Simulation summary

| crystal | case | method | remark | result |
|---|---|---|---|---|
| reaction Ru(tmm)(CO)3* → Ru(CO)3* + tmm* on Ru(10-15) precovered with 8.9 CO per nm² | 1.69 nm² cell, tmm: trimethylenemethane | r2SCAN+rVV10//rev-vdW-DF2 | the same calculation in rev-vdW-DF2 missed its lab check on clean surfaces' barriers; an adsorbed state may be short-lived; the saddle has no imaginary mode on a rigid slab | activation energy from the adsorbed reactant 0.84 eV |
| reaction Rh(acac)(CO)2* → Rh(CH3C(O)CHC(CH2)O)(CO)2* + H* on Rh(211) precovered with 11.2 H per nm² | 1.78 nm² cell, acac: acetylacetonate | RPBE//rev-vdW-DF2 | the barrier may be too high, as the path starts above the reactants' lowest state | activation energy from the adsorbed reactant 1.09 eV; ETS − E(gas-phase reactant) 0.74 eV; transition-state destabilization relative to the clean surface, both energies referenced to the gas (positive = less stable) 1.59 eV |
| CH2CCHC(a) → CH2C(a) + CHC(a) on oxygen-precovered iridium (111) at 3.9 O nm⁻² | slab cell with a surface area of 1.03 nm² | RPBE//rev-vdW-DF2 | - | activation energy from the adsorbed reactant 1.44 eV; reverse activation barrier from the separately adsorbed products 0.96 eV; transition-state destabilization relative to the clean surface, both energies referenced to the gas (positive = less stable) 0.46 eV |
| elementary step NH2* → NH* + H* on the Al/Cu-terminated θ-CuAl2(101) surface | - | rev-vdW-DF2 | this method missed its lab check | activation energy from the adsorbed reactant 1.39 eV |
| reaction Mo(N(CH3)2)4* → Mo(CH3NCH2)(N(CH3)2)3* + H* on Mo(321) precovered with 10.8 NH per nm² | slab cell with a surface area of 1.67 nm² | optB88-vdW//rev-vdW-DF2 | the same calculation in rev-vdW-DF2 missed its lab check on clean surfaces' barriers | activation energy from the adsorbed reactant 0.89 eV; ETS − E(gas-phase reactant) 0.00 eV |
| reaction Hf(NH2)CpCl3* → Hf(HCl)Cp(NH)Cl2* on Hf/N-terminated HfN(100) | - | r2SCAN+rVV10//rev-vdW-DF2 | the same calculation in rev-vdW-DF2 missed its lab check; the path's real top is probably higher; probably too high; only an estimate, as no saddle converged | activation energy from the adsorbed reactant 2.69 eV |